According to LAK on r2SCAN geometries, a Ga atom (bonded to 4 O; 3.35 Å from the defect) at an O vacancy (charge 0; the missing O was bonded to 2 In and 1 Ga; nearest metals In at 1.7 Å, In at 1.9 Å, Ga at 2.6 Å, Ga at 3.1 Å and Ga at 3.4 Å) in a-InGaZnO (In:Ga:Zn = 3:2:1) (remark: such values missed their lab check; a learned potential made the glass) has a ⁷¹Ga quadrupole coupling C_Q (eQV_zz/h) of -22.7 MHz.
According to TASK, a V_As–2F complex near the Al2O3/As-terminated GaAs(001) interface (interface 1 (Al2O3 on the upper As-terminated GaAs(001) face), 0.7 Å into the GaAs) (remark: one site in one model; includes a wider rearrangement of the stack; the defect moves or rebonds away from this site; the same calculation in HSE06 missed its lab check) has a thermodynamic charge transition level ε(+1/-1) referenced to the GaAs valence band maximum of 0.78 eV.